DFT results

Within MGGAC, Cd2Hg2SiGeSe8 (C2) is found to have a hole conductivity effective mass (directional harmonic mean) of 0.894 m_e.
GaAlAgLiS4 (I-4, #82) was studied in GGA-PBEsol (remark: doubtful), where its hole conductivity effective mass (directional harmonic mean) equals 1.556 m_e.
Within r²SCAN, Ca3MgTi4O12 (calcium magnesium titanium oxide) (Pm, #6) is found to have a hole conductivity effective mass (directional harmonic mean) of 1.686 m_e.
Cs3Rb2AuBi2 (R-3m) was studied in GGA-PBEsol, where its hole conductivity effective mass (directional harmonic mean) equals 0.850 m_e, its arithmetic mean of the Voigt and Reuss shear moduli equals 6.15 GPa, its VRH-averaged elastic modulus E equals 16.06 GPa, its stiffness matrix element C11 equals 26.23 GPa, its stiffness matrix element C12 equals 11.01 GPa and its stiffness matrix element C13 equals 4.14 GPa.
A sheet of HfTeSe4 (C2/m) (3 layers) was studied in TASK, where its hole conductivity effective mass (directional harmonic mean) equals 0.232 m_e.
Within HSE06+D3, TeP2O6F2 (P-3, #147) (remark: doubtful: two programs disagree under rev-vdW-DF2) is found to have a hole conductivity effective mass (directional harmonic mean) of 2.691 m_e.
Within rVV10, a free-standing 2D crystal of SnZrO3 (tin zirconium oxide) (R-3, #148) (3 layers) is found to have a hole conductivity effective mass (directional harmonic mean) of 0.635 m_e.
Within rVV10, CaTlI3 (calcium thallium iodide) (P2_1/m, #11) is found to have a hole conductivity effective mass (directional harmonic mean) of 0.710 m_e.
Within HSE, Mg2SeTe (P4/mmm, #123) (remark: doubtful) is found to have a hole conductivity effective mass (directional harmonic mean) of 0.360 m_e.
Al5P4Sb (Cm) was studied in r²SCAN+SOC, where its hole conductivity effective mass (directional harmonic mean) equals 0.357 m_e.
LaAuO (lanthanum gold oxide) (P4/nmm, #129) was studied in r²SCAN+D3(BJ)-ATM, where its hole conductivity effective mass (directional harmonic mean) equals 0.538 m_e.
GaAlZn4Ag2Se8 (Amm2, #38) was studied in r²SCAN+D3(BJ), where its hole conductivity effective mass (directional harmonic mean) equals 0.345 m_e.
In2SeS4 (C2/m, #12) was studied in DFT-LDA, where its hole conductivity effective mass (directional harmonic mean) equals 1.113 m_e.
Sc4Te5Se (C2, #5) was studied in GGA-PBEsol (remark: doubtful: the gap is so narrow that the bands may be inverted), where its hole conductivity effective mass (directional harmonic mean) equals 0.129 m_e.
AlGa2AsS3 (Cm, #8) was studied in MGGAC (remark: doubtful), where its hole conductivity effective mass (directional harmonic mean) equals 0.850 m_e.
MgHgS2 (Pna21) was studied in r²SCAN, where its hole conductivity effective mass (directional harmonic mean) equals 0.615 m_e.
Re2S3Se (P-1, #2) was studied in r²SCAN+D3(BJ), where its hole conductivity effective mass (directional harmonic mean) equals 1.177 m_e.
Cu2SiSe3 (Cmc21) was studied in GGA-PBEsol, where its hole conductivity effective mass (directional harmonic mean) equals 0.603 m_e.
A sheet of HgNO3I (Pnma) (2 layers) was studied in r²SCAN, where its hole conductivity effective mass (directional harmonic mean) equals 3.777 m_e.
Within HSE, GaAlSiO5 (Cmc2_1, #36) is found to have a hole conductivity effective mass (directional harmonic mean) of 1.776 m_e.
Within HSE06+D3(BJ), Hf4Se7S (Pm, #6) is found to have a hole conductivity effective mass (directional harmonic mean) of 0.271 m_e, an arithmetic mean of the Voigt and Reuss shear moduli of 25.97 GPa, a VRH-averaged elastic modulus E of 64.79 GPa, a highest zone-center phonon frequency of the computed cell of 308.8 1/cm, an enthalpy of mixing ΔH_mix from the R-3m end members HfS2 and HfSe2 of 1.795 meV atom⁻¹ and a Poisson's ratio (Voigt–Reuss–Hill average) of 0.247.
Within r²SCAN, AlIn2PSb2 (Pm, #6) (remark: doubtful: the gap is so narrow that the bands may be inverted) is found to have a hole conductivity effective mass (directional harmonic mean) of 0.102 m_e.
A free-standing 2D crystal of CdAt2 (R-3m, #166) (2 layers) was studied in LAK, where its hole conductivity effective mass (directional harmonic mean) equals 0.533 m_e.
ScAg3P2O8 (C2/m) was studied in rMS-RPBEl (remark: doubtful), where its hole conductivity effective mass (directional harmonic mean) equals 4.808 m_e.
Within SOGGA, Sr4MgZnSb4 (strontium magnesium zinc antimonide) (Cm, #8) is found to have a hole conductivity effective mass (directional harmonic mean) of 0.317 m_e and an enthalpy of mixing ΔH_mix from the Cmc21 end members Sr2MgSb2 and Sr2ZnSb2 of 4.073 meV atom⁻¹.
HgCd2SSe2 (P3m1, #156) was studied in r²SCAN+SOC (remark: doubtful: the gap is so narrow that the bands may be inverted), where its hole conductivity effective mass (directional harmonic mean) equals 0.096 m_e.
CuKSiC (P4mm, #99) was studied in HSE, where its hole conductivity effective mass (directional harmonic mean) equals 0.813 m_e and its enthalpy of mixing ΔH_mix from the P4/mmm end members KCuC2 and KCuSi2 equals 265.3 meV atom⁻¹.
Within r²SCAN, YBiMo2N6 (yttrium bismuth molybdenum nitride) (C2/c, #15) is found to have a hole conductivity effective mass (directional harmonic mean) of 0.937 m_e, a median energy of optical transitions of 4.782 eV and an enthalpy of mixing ΔH_mix from the C2/c end members YMoN3 and BiMoN3 of -9.398 meV atom⁻¹.
Within PBEsol+U, TiZrSrBaO6 (F-43m, #216) (remark: doubtful) is found to have a hole conductivity effective mass (directional harmonic mean) of 1.170 m_e.
Within r²SCAN+SOC, K4TlInCl6 (potassium thallium indium chloride) (C2/m, #12) (remark: doubtful) is found to have a hole conductivity effective mass (directional harmonic mean) of 1.153 m_e.
Within GGA-PBEsol, BaZrSn2O7 (barium zirconium tin oxide) (C2, #5) is found to have a hole conductivity effective mass (directional harmonic mean) of 2.611 m_e.
Within optB88-vdW, Re2SSe3 (P-1, #2) is found to have a hole conductivity effective mass (directional harmonic mean) of 1.206 m_e.